Computed values

When a freestanding (011)-oriented HfO2 thin film 8 cation layers thick, cut from the ferroelectric orthorhombic Pca2_1 phase (polar along c, each face carrying 1 H2O per 37 Å² surface cell) is calculated with r2SCAN+rVV10 (remark: not checked against measurements), the change from the bulk in the spacing between cation layers 1 and 2 (counted from the polarization's positive face) is -18.7 %, the change from the bulk in the spacing between cation layers 2 and 3 (counted from the polarization's positive face) is 10.9 %, the change from the bulk in the spacing between cation layers 3 and 4 (counted from the polarization's positive face) is -3.2 %, the change from the bulk in the spacing between cation layers 4 and 5 (counted from the polarization's positive face) is 5.0 %, the change from the bulk in the spacing between cation layers 5 and 6 (counted from the polarization's positive face) is -4.1 % and the change from the bulk in the spacing between cation layers 6 and 7 (counted from the polarization's positive face) is 7.0 %.
When a free-standing (011) film of 8 cation layers cut from monoclinic (P21/c) Hf0.5Zr0.5O2 (Hf and Zr in alternate planes, at -1.5% biaxial strain, bare) is calculated with r2SCAN+rVV10 (remark: this method missed its lab check), the change from the bulk in the spacing between cation layers 1 and 2 (counted from the face with the higher vacuum level) is -9.6 %, the change from the bulk in the spacing between cation layers 2 and 3 (counted from the face with the higher vacuum level) is 1.6 %, the change from the bulk in the spacing between cation layers 3 and 4 (counted from the face with the higher vacuum level) is 0.5 %, the change from the bulk in the spacing between cation layers 4 and 5 (counted from the face with the higher vacuum level) is 0.1 %, the change from the bulk in the spacing between cation layers 5 and 6 (counted from the face with the higher vacuum level) is 0.0 % and the change from the bulk in the spacing between cation layers 6 and 7 (counted from the face with the higher vacuum level) is 1.5 %.
We ran r2SCAN+rVV10 on a free-standing (100) film of 6 cation layers cut from antipolar orthorhombic (Pbca) ZrO2 (indexed on a 10.1 × 5.3 × 5.1 Å cell, with 1 × (O added as a peroxide) on each face per 27 Å² cell) (remark: not checked against measurements) and found that its change from the bulk in the spacing between cation layers 1 and 2 (counted from the surface, mean of both faces) is 10.3 %, its change from the bulk in the spacing between cation layers 2 and 3 (counted from the surface, mean of both faces) is -0.2 % and its change from the bulk in the spacing between cation layers 3 and 4 (counted from the surface, mean of both faces) is 0.6 %.